First-principles data

When HgZn₄Te₄S [I-4] is calculated with DFT-LDA, the lowest zone-center optical phonon frequency (negative if imaginary) is 47.68 cm^-1.
When Fe2Ni [Fd-3m] is calculated with EAM (force field), the lowest zone-center optical phonon frequency (negative if imaginary) is -62.96 cm^-1.
When CaZnGa₂Al [I-4m2] is calculated with HSE06 hybrid DFT, the lowest zone-center optical phonon frequency (negative if imaginary) is 89.63 cm^-1.
We ran DFT (PBEsol) on LaYBi₂ [R-3m] (ε_biax = +1% in the (10-10) plane, all other strains zero) and found that its lowest zone-center optical phonon frequency (negative if imaginary) is 81.20 cm^-1.
We ran HISS on Sr2Cu2HgO2Se2 [I4/mmm] and found that its lowest zone-center optical phonon frequency (negative if imaginary) is -105.8 cm^-1.
When Hg₇S₄Se₃ [R3m] is calculated with DFT (PBEsol) (remark: metallic, and in good metals electrons carry most of the heat; the lattice part leaves out scattering by electrons, so may be too high), the lowest zone-center optical phonon frequency (negative if imaginary) is 14.51 cm^-1, the average κ_L at 300 K is 0.685 W/mK, the 300 K lattice thermal conductivity (LTC) transverse to the c axis is 0.658 W/mK, the κ_ph ∥ c at 300 K is 0.738 W/mK and the directionally averaged lattice thermal conductivity at 300 K without isotope scattering is 0.686 W/mK.
When Ge₃Sb₂SeTe₅ [R3m] is calculated with r²SCAN+rVV10, the lowest zone-center optical phonon frequency (negative if imaginary) is 26.45 cm^-1.
When ZrTiMo [P3m1] is calculated with r2SCAN meta-GGA, the lowest zone-center optical phonon frequency (negative if imaginary) is 150.4 cm^-1, the phonon-induced electrical resistivity parallel to the basal plane at 300 K is 108.5 μΩ cm, the phonon-limited resistivity along the c axis at 300 K is 29.62 μΩ cm, the EPC constant λ is 0.783 and the 300 K electron mean free path is 2.743 nm.
When Ti₂W [I4/mmm] ((001) biaxial strain, ε = +1.5%) is calculated with DFT (PBEsol), the lowest zone-center optical phonon frequency (negative if imaginary) is 167.0 cm^-1.
When Pt₅GeSi₃ [Amm2] is calculated with DFT (PBEsol), the lowest zone-center optical phonon frequency (negative if imaginary) is -52.89 cm^-1.
When K₄GaBr₅ [I4] is calculated with PET-MAD-S 1.6 (machine-learned potential), the lowest zone-center optical phonon frequency (negative if imaginary) is 33.27 cm^-1.
We ran PET-OMat-S (machine-learned potential) on IrRhPt₄Al₆ [I4/mmm] and found that its lowest zone-center optical phonon frequency (negative if imaginary) is 42.08 cm^-1.